Within r²SCAN, YZnSn₂ [#129] is found to have an Y 4d projected DOS at the Fermi level (states/eV per Y atom) of 0.62, a Zn 3d projected DOS at the Fermi level (states/eV per Zn atom) of 0.010, a Sn 5s projected DOS at the Fermi level (states/eV per Sn atom) of 0.040 and a Sn 5p projected DOS at the Fermi level (states/eV per Sn atom) of 0.35.
NaNbN2 [R-3m] was studied in r²SCAN, where its average Bader charge of Na equals 0.85 e, its average Bader charge of Nb equals 2.44 e and its average Bader charge of N equals -1.65 e.
Ti₅Ga₂Sb [#140] was studied in r²SCAN, where its 3d-projected electron count per Ti site in the occupied bands equals 2.9, its occupied Ti 3d band center relative to the Fermi level equals -1.32 eV, its 4s-projected electron count per Ga site in the occupied bands equals 1.2, its occupied Ga 4s band center relative to the Fermi level equals -6.69 eV, its 4p-projected electron count per Ga site in the occupied bands equals 2.6 and its occupied Ga 4p band center relative to the Fermi level equals -2.43 eV.
Within r²SCAN+SOC, IBr [#63] is found to have a r2SCAN gap with SOC of 1.58 eV.
CaZn₁₇Al [#160] was studied in r²SCAN, where its CIELAB lightness L* equals 91, its a* coordinate in CIELAB color space equals -1, its b* coordinate in CIELAB colour space equals 0.00 and its C* value in CIELAB color space equals 1.
Within r²SCAN, La₃MgPd₈ [#160] is found to have a R at λ = 450 nm of 50 %, a R at λ = 550 nm of 49 %, a R at λ = 633 nm of 54 % and a R at λ = 650 nm of 56 %.
Within r²SCAN, FePt₈Cu₂ [#12] is found to have a second-order elastic constant C44 of 107 GPa, a second-order elastic constant C55 of 57.2 GPa, a second-order elastic constant C66 of 104 GPa, a second-order elastic constant C15 of -17.0 GPa, a second-order elastic constant C25 of 2.7 GPa and a second-order elastic constant C35 of 9.5 GPa.
Y₅Sn₃C [#193] was studied in r²SCAN, where its Y 4d projected DOS at the Fermi level (states/eV per Y atom) equals 0.69, its Sn 5s projected DOS at the Fermi level (states/eV per Sn atom) equals 0.009, its Sn 5p projected DOS at the Fermi level (states/eV per Sn atom) equals 0.58 and its C 2p projected DOS at the Fermi level (states/eV per C atom) equals 0.50.
CdCN₃H₆I₃ [#9] was studied in r²SCAN+rVV10, where its ΔE(VB1–VB2) equals 0.06 eV.
Within r²SCAN, Mg₃Ag₂Zn [#123] is found to have an interband contribution to ε2 at 3 eV of 3.8 and an interband contribution to ε2 at 5 eV of 1.8.
Within r²SCAN, Ba2MgGe2O7 [P-421m] is found to have an ab-plane effective electron mass of 0.42 m₀ and an electron effective mass along the c axis of 0.45 m₀.
Within r²SCAN, Chevrel-phase AgMo₆S₈ is found to have an avg. Bader vol. (Ag) of 20.6 Å³, an avg. Bader vol. (Mo) of 13.2 Å³ and an avg. Bader vol. (S) of 21.8 Å³.
Within r²SCAN+U, Ca5Cu2Ir2O12 [P1] is found to have a formation energy of -2.04 eV per atom.
Within r²SCAN+rVV10, Tl2HgTeSe [P21/m] is found to have an energy above hull (E_hull) of 5 meV/atom, an energy of cohesion of 2.45 eV per atom, a ρ_calc of 8.72 g cm⁻³ and a ΔEf with SOC of -0.280 eV per atom.
Within r²SCAN, ThInH [Cmcm] is found to have a R at λ = 450 nm of 53 %, a R at λ = 550 nm of 53 %, a R at λ = 633 nm of 54 % and a R at λ = 650 nm of 54 %.
Within r²SCAN, Sc₂Co₂Zn₁₅ [#166] is found to have a magnitude of e²qQ/h at the Co site of 12.9 MHz and a highest NQR transition frequency for Co of 2.73 MHz.
Within r²SCAN+SOC, LiInSn₂Cl₆ [#146] is found to have a r2SCAN gap with SOC of 2.55 eV.
SrCuIn6 [P4/mmm] was studied in r²SCAN, where its second-order elastic constant C11 equals 66.8 GPa, its second-order elastic constant C12 equals 33.9 GPa, its second-order elastic constant C13 equals 40.3 GPa, its second-order elastic constant C33 equals 84.8 GPa, its second-order elastic constant C44 equals 23.9 GPa and its second-order elastic constant C66 equals 20.9 GPa.
Within r²SCAN, MgTiPdPt [#216] is found to have an unscreened Drude plasma energy of 4.49 eV, an energy of the lowest plasmon mode of 10.03 eV, a Q_LSP (−ε′/ε″) at 633 nm of 0.15, a solar absorptivity of the opaque material of 41 %, a T_vis of a 10 nm film of 35 % and an absorptive part ε2 of the interband dielectric function averaged from 800 to 2500 nm of 41.
Ba₄Sr₈Ca [#166] was studied in r²SCAN, where its 5p-projected electron count per Ba site in the occupied bands equals 6.0 and its occupied Ba 5p band center relative to the Fermi level equals -14.66 eV.
Ba2RhIrSi2 [P-4m2] was studied in r²SCAN+rVV10 (remark: metallic, and in good metals electrons carry most of the heat), where its ratio of bulk modulus to shear modulus equals 1.55, its speed of sound (longitudinal) equals 3.30 km/s, its shear-wave speed cs equals 1.94 km/s, its Debye velocity equals 2.15 km/s, its characteristic Debye temperature Θ equals 212 K and its κL,min equals 0.44 W/(m·K).
Within r²SCAN, Ca3PtGa3Sn2 [P-62m] is found to have a formation energy of -0.69 eV per atom.
C₈H₇NO₂S [#14] was studied in r²SCAN+rVV10, where its electron effective mass m* equals 4.20 m₀.
TiRh₂Pt [#123] was studied in r²SCAN, where its DOS at EF with SOC equals 0.51 per eV per atom and its atomization energy per atom with SOC equals 5.89 eV per atom.
Within r²SCAN+rVV10, Cs₃CePu₂S₆ [#12] is found to have a 5f-projected electron count per Pu site in the occupied bands of 5.3, a DOS-weighted average of E − E_VBM over occupied Pu 5f states of -1.06 eV, a 3p-projected electron count per S site in the occupied bands of 4.8 and a DOS-weighted average of E − E_VBM over occupied S 3p states of -3.08 eV.
Within r²SCAN, Na₂Mg₃(SO₄)₃(OH)₂·4H₂O [#36] is found to have a H–O nearest-neighbor distance of 0.96 Å, a S–O nearest-neighbor distance of 1.46 Å, a Mg–O nearest-neighbor distance of 2.04 Å and a Na–O nearest-neighbor distance of 2.30 Å.
WTeO₆ [#148] was studied in r²SCAN, where its average Bader charge of W equals 3.25 e, its average Bader charge of Te equals 3.63 e and its average Bader charge of O equals -1.15 e.
Rb₂RhS₂ [#71] was studied in HSE, where its largest magnitude of the magnetisation integrated over one Rh-centred atomic sphere equals 0.64 μB.
AgSeH [#39] was studied in r²SCAN+rVV10, where its H–Se nearest-neighbor distance equals 1.47 Å and its Ag–Se nearest-neighbor distance equals 2.52 Å.
CrCmO₄ [#98] was studied in r²SCAN+U shifted to the HSE06 gap, where its calculated optical absorption onset relative to Eg equals 0.33 eV, its direct optical absorption onset E_onset at 10 μm⁻¹ equals 2.29 eV, its direct absorption coefficient at 589 nm equals 0.00 per μm and its photovoltaic efficiency limit of a 0.5 μm film from direct optical transitions equals 9.9 %.
Within r²SCAN, Y2MnRu3 [R-3m] is found to have an Y-site Vzz of -0.89 ×10²¹ V/m², an electric field gradient asymmetry η at the yttrium nucleus of 0.00, a Mn-site Vzz of -5.57 ×10²¹ V/m², an electric field gradient asymmetry η at the manganese nucleus of 0.00, a magnitude of e²qQ/h at the Mn site of 44.5 MHz and a highest NQR transition frequency for Mn of 13.3 MHz.
Ag₃Cr(PO₄)₂ [#12] was studied in r²SCAN+U shifted to the HSE06 gap, where its zero-frequency electronic refractive index equals 1.93, its optical permittivity ε_opt equals 3.74, its index of refraction at 589 nm equals 1.97, its birefringence in the long-wavelength limit equals 0.025, its Δn at 589 nm equals 0.030 and its Abbe coefficient equals 31.